Calculated properties

Calculations on tetragonal Ba2ScPd4Sb3 (space group P-4m2) with r2SCAN meta-GGA yield a reflectivity at 450 nm of 36 %, a reflectivity at 550 nm of 41 %, a reflectivity at 633 nm of 45 % and a reflectivity at 650 nm of 47 %.